DFT results

DD-r2SCANH gives MgCaZn3Te5 (No. 44) a calculated E_g (direct) of 2.759 eV. rVV10 predicts that NbTe2Br2 (No. 2) ((001) in-plane biaxial strain of +1.5%) has a calculated E_g (direct) of 0.320 eV. PBEsol predicts that LaAlCO (R-3m) has a calculated E_g (direct) of 0.350 eV. evGW0@PBEsol predicts that CuBC4N4 (No. 215) (-1.5% uniaxial strain parallel to [001]) has a calculated E_g (direct) of 5.896 eV. HSE06 predicts that Mn2SnS4 (Cmmm) has a calculated E_g (direct) of 2.104 eV and a largest on-site spin moment of 4.545 Bohr magnetons. PBEsol gives Ag2ZnCl4 (No. 121) a calculated E_g (direct) of 2.199 eV. HSE06 predicts that Mg2As2S4BrCl (Cm) has a calculated E_g (direct) of 2.167 eV, a harmonic average of the effective mass of holes over crystal directions of 1.929 m0, a G_Hill of 18.30 GPa, a modulus of elasticity (Hill average) of 43.26 GPa, a polycrystalline Poisson's ratio ν (Hill average) of 0.182 and a polycrystalline longitudinal sound velocity of 3.814 km/s. LDA predicts that half-Heusler ScPdSb ((001) in-plane biaxial strain of +1.5%) has a calculated E_g (direct) of 1.165 eV.